compound & case & functional & remark & result \\
\hline
H-covered Si(001)-2×1 with rebonded SB steps & reaction Si3H8(g) + H* → SiH3* + Si2H6(g) (exchange with a surface group; the molecule's Si atom gives one of its own H atoms to the leaving group, and takes the surface's) at a surface Si atom that is rebonded to a step, cell cross-section 4.73 nm² parallel to the surface & transition-state theory on ωB97M-V//r2SCAN+rVV10 & not checked against measurements; a lower path may exist & log10(rate/s⁻¹) per free site from the gas at 1 Torr, 400 °C -9.2; log10(rate/s⁻¹) per free site from the gas at 1 Torr, 600 °C -6.8; log10(rate/s⁻¹) per free site from the gas at 1 Torr, 800 °C -5.2; log10(rate/s⁻¹) per free site from the gas at 1 Torr, 1000 °C -4.1; log10(k/s⁻¹) from the adsorbed state at 400 °C -1.7; log10(k/s⁻¹) from the adsorbed state at 600 °C 1.6 \\
low-cristobalite SiO$_2$(101) carrying 4.9 single silanol (≡Si–OH) sites per nm² & etch step (*NH)(*O)2SiF + CH3F(g) → (*NH)(*O)SiF2 + *OCH3 (CH3F breaking the Si-O back bond; NH in place of one of the site's O neighbours), computational cell spanning 1.63 nm² in the surface plane & transition-state theory on HSE06-D3(BJ)//r2SCAN+rVV10 & r2SCAN+rVV10 missed its lab check on barriers & log10(r/s⁻¹) for barrier crossing per vacant site from the gas at 1 Torr and 25 °C -52.1; log10(r/s⁻¹) for barrier crossing per vacant site from the gas at 1 Torr and 250 °C -29.2; log10(r/s⁻¹) for barrier crossing per vacant site from the gas at 1 Torr and 600 °C -16.8; log10(k/s⁻¹) for barrier crossing from the adsorbed state at 25 °C -48.2; log10(k/s⁻¹) for barrier crossing from the adsorbed state at 250 °C -22.8; log10(k/s⁻¹) for barrier crossing from the adsorbed state at 600 °C -9.3 \\
H/Si(110) surface, H-covered everywhere but the reaction site & reaction Si2H6(g) → Si2H5* + H* (dissociative adsorption; Si2H5 goes to the Ge atom and H to the Si atom) at two bonded surface atoms (bare Si and bare Ge), cell cross-section 1.25 nm² parallel to the surface & transition-state theory on HSE06-D3(BJ)//r2SCAN+rVV10 with a CCSD(T) cluster correction & r2SCAN+rVV10 missed its lab check on barriers & log10(rate/s⁻¹) per free site from the gas at 1 Torr, 400 °C 1.1; log10(rate/s⁻¹) per free site from the gas at 1 Torr, 600 °C 1.3; log10(rate/s⁻¹) per free site from the gas at 1 Torr, 800 °C 1.4; log10(rate/s⁻¹) per free site from the gas at 1 Torr, 1000 °C 1.5; log10(k/s⁻¹) from the adsorbed state at 400 °C 8.8; log10(k/s⁻¹) from the adsorbed state at 600 °C 9.6 \\